CH$_3$C adlayer on the Si-terminated WSi$_2$(112) surface (tetragonal phase), 1.24 nm² cell
functional: rev-vdW-DF2
remark: the surface itself rearranges
work function at a coverage of 8.8 per nm²: 3.76 eV
Δq$_{Bader}$ per adsorbate (mean, negative for electron gain) at 8.8 nm⁻²: -1.68 e

gaseous Co(CO)3
functional: PBE0-D3(BJ)
dipole moment: 0.00 D
HOMO energy, E$_{HOMO}$: -6.58 eV
calculated E$_{gap}$ (HOMO-LUMO): 3.70 eV
zero-point energy (ZPE): 62.4 kJ/mol
absolute entropy at 298 K (standard state): 361 J/(mol K)
ω of the strongest IR band (harmonic): 2099 1/cm

bare (0001) face of ruthenium, reaction Ru(EtCp)(dmpd) → C14H19Ru* + H* (by C-H scission; Ru(EtCp)(dmpd) = (2,4-dimethylpentadienyl)(ethylcyclopentadienyl)ruthenium) at a full inhibitor layer of aniline (bound by aniline → C6H6N* + ½ H2; 1.9 per nm²), less one molecule per cell,, 1.57 nm² cell, gas at 10 Pa
functional: transition-state theory on rev-vdW-DF2//r2SCAN+rVV10
remark: not checked against measurements; with estimated vibrations
activation energy for reaction out of the adsorbed state from the Arrhenius equation at 250 °C: 0.16 eV
log10 of the rate constant from the adsorbed state in s⁻¹ at 250 °C: 11.5
log10 of the backward rate constant (s⁻¹) at 250 °C: 5.6
log10 of the fraction of impinging molecules that react at 250 °C: 0.0

pristine Si(100) in the p(2×2) buckled-dimer reconstruction after an uptake of 5.1 F atoms nm⁻², recoil ejection of F from the surface, kick along the outward normal to the F atom, which has 1 F-Si bond to the surface and is outermost, 1.18 nm² cell at 0 K
functional: r²SCAN
F–Si bond length to the surface before the recoil: 1.61 Å
pre-recoil Bader charge Q$_B$ of the F that receives the kick: -0.85 e